| Formula | System | Method | Remark | Electrostatic potential step at -2 V/nm [mV] | Electrostatic potential step at -1 V/nm [mV] | Electrostatic potential step at -0.4 V/nm [mV] | Electrostatic potential step at 0 V/nm [mV] | Electrostatic potential step at 0.4 V/nm [mV] | Electrostatic potential step at 1 V/nm [mV] |
|---|---|---|---|---|---|---|---|---|---|
| parallel-stacked bilayer WS2 in AbA BcB registry | sites lettered from the bottom, anions in capitals, in an applied vertical field D/ε0, positive upward, atoms held fixed, steps are vacuum above minus below, without the applied field's own drop | r²SCAN+rVV10 | not checked against measurements | -2088.5 | -1070.7 | -460.3 | -53.2 | 353.9 | 964.2 |